Simulation summary

Q: What does harmonic transition-state theory on rev-vdW-DF2 give for the surface reaction SiCl$_{2}$_ads → SiCl_ads + Cl_ads on NiSi(111), Ni/Si termination (remark: this method missed its lab check on barriers)?
A: The log10 of the forward rate constant in s⁻¹ (200 °C) is 8.6, the log10 of the forward rate constant in s⁻¹ (300 °C) is 9.2, the log10 of the forward rate constant in s⁻¹ (400 °C) is 9.7, the log10 of the backward rate constant in s⁻¹ (300 °C, per site at unit coverages) is 1.9 and the log10 of the reaction probability per collision from the gas (300 °C) is 0.0.

Q: What does PBEsol ΔSCF on r2SCAN+rVV10 geometries give for a C atom (in a molecule with no bond to the surface; bonded to 2 H, C and Si) of intact adsorbed (3-aminopropyl)triethoxysilane on (101) face of alpha-cristobalite SiO$_{2}$ carrying 4.9 hydroxyls per square nanometre as single silanols (coverage 0.61 per nm²) (remark: its lab check passed, but had no case like this)?
A: The core-level C 1s binding energy (from the vacuum level of the adsorbate-free surface, calibrated to one measured line) is 289.87 eV.

Q: What does r2SCAN-D4//ωB97X-D3(BJ) give for the gas-phase dissociative ionization e⁻ + SnH3(NEt2) → SnH3 + NEt2⁺ (rearranged) + 2 e⁻ (remark: not checked against measurements)?
A: The thermochemical threshold energy at 0 K is 7.48 eV.

Q: What does r2SCAN give for a Ga atom (bonded to 4 O; 3.48 Å from the defect) at an O vacancy (charge +2; the missing O was bonded to 3 In; nearest metals In at 2.1 Å, In at 2.2 Å, In at 2.2 Å, Zn at 3.0 Å and In at 3.2 Å) in amorphous InGaZnO4 (remark: such values missed their lab check; a learned potential made the glass)?
A: The quadrupole coupling C_Q of ⁷¹Ga is -16.0 MHz and the field-gradient asymmetry η is 0.46.